Calculated properties

| formula | space group | method | remark | E_mix (ref. Ge2ZrF8 and Sn2ZrF8, both C2/m) [meV/atom] |
|---|---|---|---|---|
| SnGeZrF8 | Cm | r2SCAN-L | doubtful: it includes the strain energy of another functional's geometry | -3.117 |